{"formula": "monoclinic InSiTe2S", "sg": "#5", "xc": "LDA", "remark": "doubtful: it includes the strain energy of another functional's geometry", "ΔH_mix relative to InSiTe3 (P-31m) and InSiS3 (P-31m) [meV atom⁻¹]": 14.96}